YPt<sub>7</sub>Al<sub>4</sub> [I4/mmm, #139], substrate: InP(001) / r2SCAN / misfit strain for the best simple lattice match to InP(001): 1.1 % / ε<sub>misfit</sub> on InP(001) (best match with symmetry retained): 1.1 % / epitaxial strain on InP(001) (best simple symmetry-preserving lattice match): 1.1 % / smallest commensurate supercell area on InP(001) with strain ≤ 2%: 17 Å²